cubic NiAs2, neutral Ni_{As}, 24-atom cell, As-rich / SevenNet-0 (machine-learned potential) / defect formation enthalpy ΔHf 1.64 eV
PaN in No. 225, neutral H_{i}, 32-atom cell, Pa-rich / PET-OMat-S (machine-learned potential) / defect formation enthalpy ΔHf 0.52 eV
Si2SnGe in No. 115, neutral Ge_{Si}, 32-atom cell, from the pure elements / MACE-MPA-0 (machine-learned potential) / defect formation enthalpy ΔHf -0.14 eV
GeBi4Te7 in No. 164, neutral V_{Te} (site 4 of 4), 36-atom cell, from the pure elements / PET-OMAD-S (machine-learned potential) (remark: doubtful: it includes the strain energy of another functional's geometry) / defect formation enthalpy ΔHf 1.84 eV
WTiIr2O8 in No. 71, neutral H_{i}, 24-atom cell, from the pure elements / r2SCAN / defect formation enthalpy ΔHf 0.09 eV
Al4GaN5 in R3m, neutral Ga-on-Al antisite (site 2 of 4), 40-atom cell, from the pure elements / r2SCAN (remark: doubtful: it includes the strain energy of another functional's geometry) / defect formation enthalpy ΔHf 1.99 eV
HfZrMo4 in No. 216, neutral Zr_{Hf}, 24-atom cell, from the pure elements / PBE / defect formation enthalpy ΔHf 0.09 eV
GeSb2S2Te2 in No. 160, neutral V_{S} (6-fold site), 28-atom cell, from the pure elements / rVV10 / defect formation enthalpy ΔHf 1.83 eV
MgZnHf2O6 in No. 146, neutral V_{Mg}, 40-atom cell, from the pure elements / PBE / defect formation enthalpy ΔHf 7.87 eV
YNbO4 in No. 13, neutral H_{i}, 24-atom cell, from the pure elements / PBEsol / defect formation enthalpy ΔHf 1.61 eV
ScCl3 in No. 148, neutral V_{Cl}, under +1.5% of biaxial strain in the (0001) plane, 32-atom cell, Cl-rich / PBE (remark: doubtful: it includes the strain energy of another functional's geometry) / defect formation enthalpy ΔHf 3.61 eV
RbYS2 in No. 166, neutral V_{Rb}, 28-atom cell, from the pure elements / MACE-MPA-0 (machine-learned potential) / defect formation enthalpy ΔHf 2.15 eV
Co2GeSi in No. 4, neutral Co_{Si} (next to 7 Co, 3 Ge and 3 Si), 32-atom cell, from the pure elements / PBEsol / defect formation enthalpy ΔHf 2.14 eV
Al3N2P in No. 156, neutral H_{i}, 24-atom cell, from the pure elements / PET-MAD-S 1.6 (machine-learned potential) / defect formation enthalpy ΔHf 0.85 eV
CaO in No. 139, neutral H_{i}, under +3% of biaxial strain in the (001) plane, 32-atom cell, O-rich / PBEsol+D3(BJ) (remark: doubtful: it includes the strain energy of another functional's geometry) / defect formation enthalpy ΔHf 2.29 eV
Mo3WS8 in No. 44, neutral V_{S} (site 2 of 4), 24-atom cell, from the pure elements / r²SCAN+D3(BJ) / defect formation enthalpy ΔHf 3.40 eV
stishovite (SiO2), neutral V_{Si}, 24-atom cell, Si-rich / PBEsol / defect formation enthalpy ΔHf 14.14 eV
SrHfCu10 in No. 191, neutral V_{Cu} (site 1 of 3), 36-atom cell, from the pure elements / PET-OMat-S+D3(BJ) (machine-learned potential) / defect formation enthalpy ΔHf 1.37 eV
Si5C3 in No. 215, neutral C_{i}, 32-atom cell, C-rich / AM05 (remark: doubtful: it includes the strain energy of another functional's geometry) / defect formation enthalpy ΔHf 2.15 eV
HfTi2GeO8 in No. 21, neutral V_{O} (next to 1 Ge, 1 Hf and 1 Ti), 36-atom cell, from the pure elements / SevenNet-l3i5 (machine-learned potential) / defect formation enthalpy ΔHf 4.30 eV
MnCoB2 in I-4m2, neutral Mn vacancy, 32-atom cell, from the pure elements / PET-OMat-S (machine-learned potential) / defect formation enthalpy ΔHf 2.33 eV
Pb2SSe in No. 166, neutral V_{S}, under +1.5% of biaxial strain in the (0001) plane ({111} on the underlying cubic axes), 28-atom cell, from the pure elements / PBEsol (remark: doubtful) / defect formation enthalpy ΔHf 1.78 eV
AuCuSnBi in No. 156, neutral V_{Cu}, 36-atom cell, from the pure elements / PBE / defect formation enthalpy ΔHf 0.03 eV
fluorite-type CoSi2, neutral N_{i}, 24-atom cell, Si-rich / PBEsol (remark: doubtful: it includes the strain energy of another functional's geometry) / defect formation enthalpy ΔHf 1.11 eV
α-Mg3Sb2, neutral Li_{i}, 45-atom cell, Mg-rich / PBEsol / defect formation enthalpy ΔHf -0.23 eV
W4S5Se3 in No. 6, neutral V_{S} (site 2 of 5), 24-atom cell, from the pure elements / SevenNet-0+D3(BJ) (machine-learned potential) / defect formation enthalpy ΔHf 3.76 eV
W2SSe3 in No. 156, neutral S_{i}, 24-atom cell, from the pure elements / optB88-vdW (remark: doubtful: it includes the strain energy of another functional's geometry) / defect formation enthalpy ΔHf 3.55 eV
EuOs4Sb12 in Im-3, neutral Os-on-Sb antisite, 34-atom cell, from the pure elements / PBE / defect formation enthalpy ΔHf 1.85 eV
TaNbN2 in No. 6, neutral V_{Nb} (site 2 of 3), 24-atom cell, from the pure elements / PBE / defect formation enthalpy ΔHf 3.84 eV
Ge3Si2 in No. 8, neutral V_{Si} (site 3 of 4), 30-atom cell, Si-rich / PBEsol (remark: doubtful) / defect formation enthalpy ΔHf 2.93 eV
AgBiAsI in No. 160, neutral V_{As}, 28-atom cell, from the pure elements / PBE / defect formation enthalpy ΔHf 0.69 eV
SnZrGe2Si2N8 in No. 6, neutral Zr_{Si} (site 2 of 2), 28-atom cell, from the pure elements / PBE / defect formation enthalpy ΔHf 0.15 eV